With r²SCAN+rVV10, we obtain for Nb21S8 (I4/m) a net moment of 0.0 μB per atom.

Calculations on CaV4O10 (P-1) with r²SCAN+U (remark: the magnetic order is undecided) yield a net moment of 0.1 μB per atom.

Calculations on ordered ZnTe0.75Se0.25 (Pmm2) with HSE06+D3 yield a net moment of 0.0 μB per atom.

Calculations on Ag16Ta15ReO48 (R-3) with r²SCAN yield a net moment of 0.0 μB per atom.

With r²SCAN, we obtain for NiAs-type CoSb (P6_3/mmc) a net moment of 0.0 μB per atom.

Calculations on Gd3BiTa12O36 (Cm) with r²SCAN (remark: the magnetic order is undecided) yield a net moment of 0.1 μB per atom.

Calculations on antifluorite Rb2S with r²SCAN+rVV10 yield a net moment of 0.0 μB per atom.

Calculations on Sm5Zn4In (P4/mmm) with r²SCAN (remark: 4f moments left out; the magnetic order is undecided) yield a net moment of 0.0 μB per atom.